DFT results

compound & case & functional & remark & activation barrier (from the adsorbed state) [eV] & transition-state energy (relative to the separated reactants) [eV] & reverse barrier (from the adsorbed products) [eV] & overall barrier (largest rise from any state to a later one, desorption included) [eV] \\
\hline
OH-terminated α-cristobalite SiO2(101), 4.9 single SiOH/nm² & reaction O-SiH(NMe2)2* + H → O-SiH(NMe2)(NMeCH2)* + H2 (hydrogen abstraction by a radical; following O-H* + SiH(NMe2)3 → O-SiH(NMe2)2* + HNMe2; the grafted Si is bonded to one O of the surface), slab model with a 1.63 nm² lateral cell & ωB97M-V//r2SCAN+rVV10 with a CCSD(T) cluster correction & not checked against measurements & 0.29 & 0.36 & 0.74 & 0.36 \\